DFT results

[r2SCAN+rVV10] orthorhombic perovskite-structured SrHfO₃(001)/V(110) interface (remark: this method failed a lab check: a work of adhesion's change between two substrates): work of interfacial separation per unit area = 2.46 J/m², work of adhesion (lesser of the work of separation and twice the metal surface energy) = 2.46 J/m², contact angle θ = 99.2 °
[r2SCAN+rVV10] Fdd2 PdF4(110) on P63/mmc MoS2(0001), fit 2: interface separation energy = 0.471 J/m², shortest interatomic distance across the interface = 2.67 Å, interfacial dipole = 3.23 eV
[r2SCAN+rVV10] TiSi₂(010) (Fddd)/Sb₂Te₃(0001) interface (remark: this method failed a lab check: work of separation): interface separation energy = 0.949 J/m²
[r2SCAN+rVV10] ZnTe(110)/TeO₂(101) interface: interface separation energy = 0.264 J/m², shortest interatomic distance across the interface = 1.94 Å, interfacial dipole = 0.587 eV
[r2SCAN+rVV10] GaAs(111)B/hexagonal CdS(101̄0) interface: interface separation energy = 1.05 J/m², shortest interatomic distance across the interface = 2.34 Å, interfacial dipole = -0.574 eV
[r2SCAN+rVV10] NiGe(001)/CaWO₄(001) interface (remark: this method failed a lab check: work of separation): interface separation energy = 0.475 J/m²
[r2SCAN+rVV10] Sr₂Ta₂O₇(010)/Gd₃BiO₃(100) interface: interface separation energy = 1.08 J/m², shortest interatomic distance across the interface = 2.36 Å, interfacial dipole = 0.265 eV
[r2SCAN+rVV10] Ba₂OTe(001)/hexagonal MoTe₂(0001) interface: interface separation energy = 0.327 J/m², shortest interatomic distance across the interface = 3.73 Å, interfacial dipole = -0.429 eV